amorphous SiO2 with 4.1 OH per nm², reaction [C2H3O2]* + Ru(dmbd)(CO)3 → [C2H3O2]Ru(dmbd)(CO)2* + CO (Ru(dmbd)(CO)3 = tricarbonyl(2,3-dimethylbutadiene)ruthenium) at a full inhibitor layer of acetic acid (bound by AcOH + OH* → C2H3O2* + H2O; 3.4 per nm²), 1.45 nm² cell, gas at 10 Pa; transition-state theory on HSE06-D3(BJ)//r2SCAN+rVV10 (remark: not checked against measurements; an unconfirmed saddle; one patch of a glass that a learned potential made; the slab has a lower form; with estimated vibrations); Arrhenius activation energy of the reaction from the adsorbed state (250 °C) 1.76 eV; log10 of the rate constant of the reaction from the adsorbed state in s⁻¹ (250 °C) -2.9; log10 of the reverse rate constant in s⁻¹ (250 °C) 8.3; log10 of the reaction probability per collision (250 °C) -14.8